| Crystal | Space group | Case | Theory | Vacuum work function [eV] |
|---|---|---|---|---|
| Ag1 Cs2 Rb1(100) surface | #11 | - | r2SCAN | 1.82 |
| BiReO4 | Cmcm | (110) surface | r2SCAN | 3.68 |
| ZrTiInC | P63mc | (10-10) surface | PBEsol | 3.91 |
| Ag1 Pb3(102) surface | #123 | - | r²SCAN+rVV10 | 3.95 |
| Ni2 Si2 Th1(103) surface | #129 | no spin | r2SCAN | 3.98 |
| holmium digallide(11-21) surface | #191 | - | r2SCAN | 4.07 |
| Nb1 Ru2 Ti1(201) surface | #65 | - | r2SCAN | 4.49 |
| In2B3Se3 | P-1 | (101) surface | r2SCAN | 5.03 |
| GdFeNi2Cu2 | Cmmm | (130) surface | r2SCAN | 3.83 |
| SrPd2Sn | R-3m | (10-14) surface | PBEsol | 2.61 |
| L12 HfPt3 | Pm-3m | (111) surface | r2SCAN | 5.16 |
| Fe3Co2Ir3 | P4/mmm | (104) surface | r2SCAN | 5.04 |
| rhombohedral trinickel carbide(11-26) surface | - | no spin | r2SCAN | 4.84 |
| Ca2 O7 Sc4(01-1) surface | #2 | - | r2SCAN | 2.71 |
| B4 Mg1 Mn1(211) surface | #55 | - | r2SCAN | 4.51 |
| Bi2 Sn2 Sr1(0001) surface | #166 | - | r2SCAN | 3.82 |
| Ge3 La5 N1(0001) surface | #193 | - | r2SCAN | 2.37 |
| Hf1 O1 Zr2(210) surface | #52 | - | r2SCAN | 3.73 |
| Zn4 Zr5(110) surface | #139 | - | r2SCAN | 4.11 |
| B4 Er1 W1(10-11) surface | #191 | - | r2SCAN | 3.82 |
| Ti1 W3(02-21) surface | #166 | - | r2SCAN | 4.09 |
| Ba2 In1 Nb2 O12 Pb1 Ti2(112) surface | #115 | - | r2SCAN | 2.87 |
| RbKBi2O6 | Fm-3m | (211) surface | r2SCAN | 6.78 |
| Al3 Ge2 Os2 Tc1(110) surface | #123 | - | r2SCAN | 4.71 |